Computed values

Interstitial chlorine (Cl_{i}) diffusion in IrO2 (space group P42/mnm) (in its equilibrium configuration Cl kicks out a host O atom and occupies its site) was studied in PBEsol on rescaled r2SCAN geometries (remark: not checked against measurements; an unconverged hop may be higher; a lower path may have been missed; reaching this path from the most stable site may cost more), where its diffusion barrier along [001] without ZPE correction equals 0.13 eV and its ZPE-corrected migration barrier in the [001] direction (ZPE from r2SCAN) equals 0.11 eV.